Calculated properties

bare (010) surface of β-Ga₂O₃ in a reconstructed form, recoil ejection of O from the surface, O sitting 1.53 Å below the top atom, 3-fold coordinated to substrate Ga, one run after a 8.658 eV kick straight out along the normal, lateral cell area 1.37 nm², 0 K | r²SCAN molecular dynamics | max. O restoring force 7.65 eV/Å | O rise at F_max 0.62 angstrom | ejection angle from the surface normal as the O clears the surface 7 ° | surface-parallel component of the O kinetic energy at escape 0.00 eV | kinetic energy of the substrate when O clears the surface 1.07 eV | largest substrate-atom displacement u_max at the instant the emitted O gets clear 0.42 angstrom